First-principles data

formula, space group, case, functional, result
In2Ca3Te4, "P-3m1, #164", -, r2SCAN, ρ_calc 4.87 g/cm3; energy relative to competing phases 33 meV atom⁻¹; cohesion energy 3.59 eV per atom
Y4O3N2, Cmcm, (001) surface, r2SCAN, surface energy σ 1.1 J m⁻²
SnMg2Te3, "P63/mmc, #194", -, HSE06 with spin-orbit coupling, offset of the lowest direct bandgap above the fundamental bandgap (HSE06 hybrid functional with spin–orbit interaction) 0.67 eV; HSE06 energy gap without minus with spin-orbit interaction 0.08 eV
Ga5CoSc(102) surface, "P4/mmm, #123", spin-restricted, r2SCAN, workfunction 4.4 eV